amorphous InGaZnO4 quenched at 270 K/ps, O atom (neighbours Ga at 1.80 Å (which has 3 O), Zn at 1.89 Å (4 O), In at 2.05 Å (6 O); 2.61 Å from the defect) at an O vacancy (charge +1; the missing O was bonded to 2 In and 1 Ga; nearest metals Ga at 1.8 Å, In at 2.0 Å, In at 2.5 Å, Ga at 3.5 Å and In at 3.5 Å) / LAK on r2SCAN geometries (remark: not checked against measurements; a learned potential made the glass; this form is never the stable one in HSE06) / isotropic hyperfine interaction constant of the ¹⁷O nucleus -61.2 MHz / principal ¹⁷O HFCC (smallest in magnitude) -47.9 MHz / intermediate-magnitude ¹⁷O A-tensor principal component -48.3 MHz / principal ¹⁷O HFCC (largest in magnitude) -87.4 MHz
alpha-cristobalite SiO2 (101) surface, single silanol coverage 4.9 /nm², reaction O-H* + Hf(OEt)4 → O-Hf(OEt)3* + EtOH (first ligand exchange), surface supercell of 1.63 nm² / r2SCAN+rVV10 / ZPE correction to the adsorption energy of the unreacted adsorbed state 0.02 eV / ZPE contribution to the overall reaction energy, with reactants and products both at infinite separation 0.01 eV
the reaction SiH(CH3)3* → Si(CH3)3* + H* on Ru(0001) / optB88-vdW//rev-vdW-DF2 (remark: the same calculation in rev-vdW-DF2 missed its lab check; it probably has a faster way to split; the saddle is mainly another motion than the bond's breaking) / activation energy (Ea) relative to the adsorbed reactant state 0.13 eV / transition-state energy relative to the gas-phase reactant -0.38 eV
HfO2 (hafnium oxide) in Pca21, no. 29, H in an interstitial position neighboring H in an interstitial position (H_i–H_i), charge +1, spin 1/2, about C1 symmetry, nucleus: O with 4 Hf at 2.11 to 2.29 Å, 2.66 Å from the atom with the most spin / HSE06 (remark: this charge is never the stable one; the electron may be partly the host's own) / a_iso(¹⁷O) -18.8 MHz / electron–nuclear dipolar coupling constant T for ¹⁷O (A∥ = A_iso + 2T) -8.45 MHz / CQ(¹⁷O) 1.06 MHz / η 0.81 / net unpaired spin inside the atomic Voronoi polyhedron 0.072 electrons / PAW-sphere s spin population of the atom 0.002 electrons
a single W adatom on Si(100)-(2×1), with one NH2 and one H on each dimer, and every NH2 on the same side of the row, including any reaction with the surface / r2SCAN+rVV10 (remark: this method missed its lab check; an atom lies within the surface; it reacts with the surface, and a lower structure may well be missing) / −E_ads, relative to the free atom (positive for stable adsorption) 4.42 eV